| Formula | Case | Functional | Remark | Result |
|---|---|---|---|---|
| splitting of Ru(acac)* into Ru(CH$_3$C(O)CHC(CH$_2$)O)* and H* on the (10$\bar{1}$1) surface of ruthenium | acac: acetylacetonate | harmonic transition-state theory on r²SCAN+rVV10//rev-vdW-DF2 | the same calculation in rev-vdW-DF2 missed its lab check on barriers | common logarithm of the rate constant of the back reaction in s⁻¹ per site, at 300 °C and unit coverages 6.4 |
| the reaction SiH3CH3* → SiH2CH3* + H* on Si-terminated IrSi(011) (axes b < a < c) precovered with 8.9 CH3 per nm² | 1.57 nm² cell | harmonic transition-state theory on RPBE//rev-vdW-DF2 | the layer has a lower arrangement that the search missed; counts from the reactant's rearranged layer; the top may be too high, as its layer is in a higher form than the reactant's | common logarithm of the rate constant of the back reaction in s⁻¹ per site, at 300 °C and unit coverages -10.0; log10 γ (reaction probability per gas-phase collision with the surface, no blocking by the layer, 300 °C) -31.4 |
| AlH(CH$_3$)$_2$_ad → AlH(CH$_3$)_ad + CH$_3$_ad on Ta-precovered Al$_3$Ta(110) (Al-term., 17.9 Ta_ad/nm²) | 1.4 nm² surface supercell | harmonic transition-state theory on rev-vdW-DF2 | this method missed its lab check on clean surfaces' barriers; an adsorbed state may be short-lived; the barrier may be too high, as the path starts above the reactants' lowest state; further bonds break past the saddle | common logarithm of the rate constant of the back reaction in s⁻¹ per site, at 300 °C and unit coverages 4.4 |
| reaction H2O2* → 2 OH* on Ir(111) precovered with 1.9 hfac per nm² | 1.61 nm² cell, hfac: hexafluoroacetylacetonate | harmonic transition-state theory on r²SCAN+rVV10//rev-vdW-DF2 | the same calculation in rev-vdW-DF2 missed its lab check on clean surfaces' barriers; the layer rearranges into a higher form than its reference, and a lower one may exist; the saddle has no imaginary mode on a rigid slab; the saddle is mainly another motion than the bond's breaking | common logarithm of the rate constant of the back reaction in s⁻¹ per site, at 300 °C and unit coverages -9.9 |
| the reaction MoCp2* → Mo(cyclo[CCHCHCHCH])(Cp)* + H* on Mo(111) | - | harmonic transition-state theory on optB88-vdW//rev-vdW-DF2 | the same calculation in rev-vdW-DF2 missed its lab check on barriers; an adsorbate's ring lies on the surface, and has nearly left its metal | common logarithm of the rate constant of the back reaction in s⁻¹ per site, at 300 °C and unit coverages 4.0 |
| the reaction SiI3N(CH3)2* → N(CH3)2* + SiI3* on Si-terminated C49-TiSi2(021) (axes a < c < b) | - | harmonic transition-state theory on rev-vdW-DF2 | this method missed its lab check on barriers; the surface itself rearranges; an adsorbate has partly split; only an estimate, as no saddle converged | common logarithm of the rate constant of the back reaction in s⁻¹ per site, at 300 °C and unit coverages -9.5 |
| reaction Rh(C2H4)2(Cp)* → Rh(C2H4)(Cp)* + C2H4* on Rh(100) | - | harmonic transition-state theory on r²SCAN+rVV10//rev-vdW-DF2 | the same calculation in rev-vdW-DF2 missed its lab check on barriers; a bond is so stretched that an adsorbate may be little more than its pieces; a pose with a barely broken bond is lower; an earlier saddle may be higher | common logarithm of the rate constant of the back reaction in s⁻¹ per site, at 300 °C and unit coverages 3.4 |
| SiH$_4$* + F* → SiH$_3$* + HF* step on Si-terminated Mo$_3$Si(110) bearing a F precoverage of 17.7 atoms per nm² | 1.35 nm² surface supercell | harmonic transition-state theory on RPBE//rev-vdW-DF2 | the surface itself rearranges; the layer rearranges into a higher form than its reference, and a lower one may exist; only an estimate, as no saddle converged | common logarithm of the rate constant of the back reaction in s⁻¹ per site, at 300 °C and unit coverages 2.4 |
| reaction Al(Cp)* → Al* + (Cp)* on Al/Ru-terminated RuAl(110) | - | harmonic transition-state theory on RPBE//rev-vdW-DF2 | - | common logarithm of the rate constant of the back reaction in s⁻¹ per site, at 300 °C and unit coverages 8.0; log10 of the reaction probability per gas-surface collision at 300 °C 0.0 |
| the reaction SiH3CH3* → SiH2CH3* + H* on Si-terminated TaSi2(10-12) precovered with 7.9 Br per nm² | 1.53 nm² cell | harmonic transition-state theory on RPBE//rev-vdW-DF2 | the surface itself rearranges; the layer rearranges into a higher form than its reference, and a lower one may exist; the layer has a lower arrangement that the search missed; may include a further rebuilding of the surface; only an estimate, as no saddle converged | common logarithm of the rate constant of the back reaction in s⁻¹ per site, at 300 °C and unit coverages 5.8 |
| elementary step Si$_3$H$_8$* → SiH$_3$SiH$_2$SiH$_2$* + H* on NbSi$_2$(10$\bar{1}$2) (Si termination) with CH$_3$ pre-adsorbed at 7.8 per nm² | 1.53 nm² surface supercell | harmonic transition-state theory on optB88-vdW//rev-vdW-DF2 | the same calculation in rev-vdW-DF2 missed its lab check on clean surfaces' barriers; the surface itself rearranges; an adsorbed state may be short-lived; may include a further rebuilding of the surface; getting through the layer probably has a higher barrier | common logarithm of the rate constant of the back reaction in s⁻¹ per site, at 300 °C and unit coverages 10.2 |
| the reaction Mo((CH3)3CN)2(N(CH3)2)2(NH3)* → Mo((CH3)3CN)2(N(CH3)2)2(NH2)* + H* on Mo/N-terminated β-Mo2N(001) | - | harmonic transition-state theory on RPBE//rev-vdW-DF2 | a much lower path may exist | common logarithm of the rate constant of the back reaction in s⁻¹ per site, at 300 °C and unit coverages -4.3 |
| Co(N,N,N',N'-tetramethylethylenediamine)Cl$_2$* + SiCl$_3$* → Co(N,N,N',N'-tetramethylethylenediamine)Cl* + SiCl$_4$* on Co/Si-terminated CoSi$_2$(110) | tmeda: tetramethylethylenediamine | harmonic transition-state theory on RPBE//rev-vdW-DF2 | only an estimate, as no saddle converged; further bonds break past the saddle | common logarithm of the rate constant of the back reaction in s⁻¹ per site, at 300 °C and unit coverages 8.9 |
| Ni(PF$_3$)$_3$* → Ni(PF$_3$)$_2$* + PF$_3$* on the Ni/Si-terminated NiSi(010) surface (b < a < c) | - | harmonic transition-state theory on optB88-vdW//rev-vdW-DF2 | the same calculation in rev-vdW-DF2 missed its lab check on barriers | common logarithm of the rate constant of the back reaction in s⁻¹ per site, at 300 °C and unit coverages 5.5 |
| the reaction Si2H6* → SiH3SiH2* + H* on Si-terminated PtSi(011) (axes b < a < c) precovered with 3.8 CH3 per nm² | 1.58 nm² cell | harmonic transition-state theory on RPBE//rev-vdW-DF2 | - | common logarithm of the rate constant of the back reaction in s⁻¹ per site, at 300 °C and unit coverages -0.1 |
| reaction W(C2H5)Br4* + H* → WBr4* + C2H6* on the W(110) surface | - | harmonic transition-state theory on optB88-vdW//rev-vdW-DF2 | the same calculation in rev-vdW-DF2 missed its lab check on barriers; only an estimate, as no saddle converged; a reactant or product has no intact minimum | common logarithm of the rate constant of the back reaction in s⁻¹ per site, at 300 °C and unit coverages -1.9 |
| the reaction Si3H8* + Br* → SiH3SiH2SiH2* + HBr* on Si-terminated tetragonal MoSi2(112) precovered with 6.5 Br per nm² | 1.24 nm² cell | harmonic transition-state theory on r²SCAN+rVV10//rev-vdW-DF2 | the same calculation in rev-vdW-DF2 missed its lab check on clean surfaces' barriers; the surface itself rearranges; the layer rearranges into a higher form than its reference, and a lower one may exist; the layer has a lower arrangement that the search missed; the barrier may be too high, as the path starts above the reactants' lowest state | common logarithm of the rate constant of the back reaction in s⁻¹ per site, at 300 °C and unit coverages 0.2 |
| CH$_3$CNC(CH)CH$_2$* → CH$_2$C(CH)N* + CH$_3$C* on the Al/Cu-terminated θ-CuAl$_2$(101) surface | - | harmonic transition-state theory on RPBE//rev-vdW-DF2 | the surface itself rearranges; a lower minimum than the products' lies just after the saddle | common logarithm of the rate constant of the back reaction in s⁻¹ per site, at 300 °C and unit coverages -0.6 |
| surface reaction Ta(CH$_3$)$_3$(NH$_2$)Cl$_2$* → Ta(CH$_3$)$_2$(NH$_2$)Cl$_2$* + CH$_3$* on the N termination of ε-phase TaN(10$\bar{1}$1) | - | harmonic transition-state theory on optB88-vdW//rev-vdW-DF2 | the same calculation in rev-vdW-DF2 missed its lab check on barriers; a bond is so stretched that an adsorbate may be little more than its pieces; no saddle was found on the path; further bonds break past the saddle | common logarithm of the rate constant of the back reaction in s⁻¹ per site, at 300 °C and unit coverages -5.4 |
| the reaction CH3CCH2* → CH3CCH* + H* on Si/Ti-terminated Ti5Si3(0001) | - | harmonic transition-state theory on r²SCAN+rVV10//rev-vdW-DF2 | the same calculation in rev-vdW-DF2 missed its lab check on barriers; run without spin, with rev-vdW-DF2's change with spin added; the program warned about an electronic state; no saddle, as the path falls straight to the products | common logarithm of the rate constant of the back reaction in s⁻¹ per site, at 300 °C and unit coverages -5.0 |
| reaction CH3C(C)C(C)CH3* → 2 CH3CC* on Ru/Si-terminated CsCl-type RuSi(110) precovered with 14.4 Si per nm² | 0.97 nm² surface supercell | harmonic transition-state theory on rev-vdW-DF2 | this method missed its lab check on clean surfaces' barriers; the surface itself rearranges; the barrier may be too low, as DFT didn't follow the whole path | common logarithm of the rate constant of the back reaction in s⁻¹ per site, at 300 °C and unit coverages -1.5 |
| reaction NH* → H* + N* on Sc/Si-terminated ScSi(010) (axes c < a < b) | - | harmonic transition-state theory on RPBE//rev-vdW-DF2 | - | common logarithm of the rate constant of the back reaction in s⁻¹ per site, at 300 °C and unit coverages 1.7 |
| the reaction CN* → C* + N* on Al/Co-terminated CoAl(110) precovered with 4.4 N per nm² | 0.91 nm² cell | harmonic transition-state theory on optB88-vdW//rev-vdW-DF2 | the same calculation in rev-vdW-DF2 missed its lab check on clean surfaces' barriers; the program warned about an electronic state; the layer rearranges into a higher form than its reference, and a lower one may exist; the surface itself rearranges | common logarithm of the rate constant of the back reaction in s⁻¹ per site, at 300 °C and unit coverages 5.5 |
| elementary step Si$_3$H$_8$* → SiH$_3$SiH$_2$SiH$_2$* + H* on NiSi$_2$(111) (Si termination) with PF$_3$ pre-adsorbed at 1.7 per nm² | 1.15 nm² surface supercell | harmonic transition-state theory on RPBE//rev-vdW-DF2 | an adsorbed state may be short-lived; only an estimate, as no saddle converged | common logarithm of the rate constant of the back reaction in s⁻¹ per site, at 300 °C and unit coverages -0.6 |